DFT results

orthorhombic O3SiZn [#44] | BLYP | calculated maximum bandgap in the neighbourhood of the Fermi energy: 2.842 eV | calculated E_LUMO − E_HOMO: 2.842 eV